First-principles data

Calculations on P_Ir at the IrAl(110)/α-quartz SiO2(0001) coincidence interface with O-terminated SiO2 (solute coverage 1 atom per 1.27 nm², 10:6 coincidence cell, 0° rotation, SiO2 strained 1.4% and -0.6%) with PBEsol (remark: not checked against measurements; an idealized interface, with no sites tried inside the SiO2; the partner has distorted) yield a segregation energy at the most stable site, relative to a substitutional site in bulk IrAl (negative = favorable segregation) of -4.92 eV.
With RPBE, we obtain for zirconium atom replacing aluminum at the Σ3 [1-10](111) symmetric tilt grain boundary in IrAl of CsCl type (0.62 nm² per solute atom) (remark: not checked against measurements) a segregation energy at the most stable site, relative to a substitutional site in bulk IrAl (negative = favorable segregation) of -2.13 eV.
With r2SCAN, we obtain for P substituting for Al at the coincidence interface of IrAl(110) with Ta-terminated WC-type TaN(0001) (one solute atom per 1.14 nm², matched at 9:16 surface cells, rotated by 5.9°, TaN strained by -0.4% and -4.2%) (remark: not checked against measurements; an idealized interface, with no sites tried inside the TaN) a segregation energy at the most stable site, relative to a substitutional site in bulk IrAl (negative = favorable segregation) of -2.25 eV.